According to hybrid DFT (HSE06), orthorhombic Ca2CdP2 [Cmc2_1] has a formation energy of -1.0 eV/atom.
According to DFT (r2SCAN), B27-TiB has a formation energy of -0.9 eV/atom. Measurements on it find a formation enthalpy of -160.25 kJ/mol, or -0.83042 eV/atom (single crystal, 298.15 K, reduced from 2340 K using estimated entropy and heat capacity; uncertainty 38 kJ/mol, Knudsen effusion mass spectrometry).
According to r2SCAN+rVV10, cubic MgSc2O4 [Fd-3m] has a formation energy of -3.6 eV/atom.
According to r2SCAN+rVV10, orthorhombic In4As3P [Pmm2] has a formation energy of -0.4 eV/atom.